DFT results

At the MS2 level, zinc-blende SiGe (remark: doubtful: it includes the strain energy of another functional's geometry) shows a formation energy per atom of 0.04 eV/atom. At the DFT (PBE) level, Lu2SiO5 (P21/c) (-2.25% biaxial strain in the (001) plane, other dimensions held) (remark: doubtful) shows an energy difference ΔE with respect to the unstrained lattice of 16.21 meV/atom. According to DFT (PBE), AuSrAs (P63/mmc) has a softest optical mode frequency at q = 0 (negative if unstable) of 48.36 cm-1. At the DFT (PBE) level, Ti3ZrO8 (P-4m2) (biaxial ε_∥ = -1.2%, (001) plane) shows a volume per atom of 12.3 Å3/atom. At the DFT (PBEsol) level, MnCd4Se5 (R3m) (at 2 gigapascals) shows a volume per atom of 26.5 Å3/atom. According to GFN1-xTB (tight binding), WSSe (P-3m1) (-0.75% uniaxial strain parallel to [11-20]) has a softest optical mode frequency at q = 0 (negative if unstable) of 23.06 cm-1. At the r2SCAN meta-GGA level, cubic lead hafnate shows a Hill shear modulus of 97.17 GPa, a polycrystalline Young's modulus (Hill) of 248.2 GPa, a c11 of 363.5 GPa, a c12 of 96.92 GPa and a c44 of 78.48 GPa. At the r2SCAN meta-GGA level, TiZrHf2O8 (Cm) (biaxial ε_∥ = -3%, (010) plane) shows a hole conductivity effective mass (directional harmonic mean) of 2.532 m_e and an avg. in-plane stress (+ = tension) of -12.45 GPa. At the PBE0@PBE level, AlIn3O6 (R3) shows a calculated E_gap of 3.78 eV. At the PBE+D2 level, Al3PAsSb (P3m1) (at 6 gigapascals) shows an effective mass of electrons of 0.33 m_e. According to DFT (PBE), Pd5AgSn2 (Pmm2) (at 2.5 GPa) has a DOS at E_F of 0.402 states/eV per atom. According to GW (G0W0 from LDA), lead titanate (Amm2) (with the lattice vectors of BaTiO3) has a calculated E_gap of 3.56 eV. At the PBEsol+D3(BJ) level, ZnMg2CdS3Se (Cm) (biaxial ε_∥ = -1.2%, (001) plane) shows a calculated E_gap of 2.10 eV. According to SevenNet-0 (machine-learned potential), orthorhombic lanthanum borate (at 6 gigapascals) has a softest optical mode frequency at q = 0 (negative if unstable) of 97.22 cm-1. At the DFT (PBEsol) level, Cd3HgS2Se2 (P3m1) (biaxial ε_∥ = +2%, (0001) plane) shows an energy difference ΔE with respect to the unstrained lattice of 5.419 meV/atom and an avg. in-plane stress (+ = tension) of 1.726 GPa. At the SevenNet-l3i5 (machine-learned potential) level, Al2PAs (R3m) (biaxial ε_∥ = +1%, (0001) plane) shows an energy difference ΔE with respect to the unstrained lattice of 2.166 meV/atom and an avg. in-plane stress (+ = tension) of 1.576 GPa.